Computed values

Calculations on orthorhombic NiRh3(110) surface (space group #47) (6.5 Å film) with DFT-LDA (remark: doubtful: the smearing may have much effect on the result) yield a magnetization M of 0.0 Bohr magnetons per atom.
With PET-OMat-S (machine-learned potential), we obtain for tetragonal SnTiZr (space group #139) a minimum optical phonon frequency ω_min at the Γ point (imaginary modes negative) of 87.61 1/cm.
Calculations on orthorhombic MoS3SeV (space group #25) with vdW-DF3-opt1 yield a near-Fermi-level density of states (DOS, window half-width ≈ 0.4 eV) of 0.554 states/eV per atom.
With GGA-PBEsol, we obtain for a La substitutional on Y in orthorhombic Al2Cu3Y (space group #63) (1 in 4) a substitution energy E_sub of -0.1 eV.